B1 SbY (001) surface, 9.2 Å film by HSE06 hybrid DFT (remark: doubtful: it includes the strain energy of another functional's geometry) → E_surf 0.59 J m⁻²
ilmenite-type ZnSiO3 (space group R-3), Ta substituting for Zn, 1 in 8 by HISS → theoretical largest Eg near the Fermi energy 4.640 eV, theoretical energy separation between the highest filled and lowest empty states 1.757 eV, net spin magnetic moment per cell 3 μ_B, largest local magnetic moment (spin contribution) 1.344 μ_B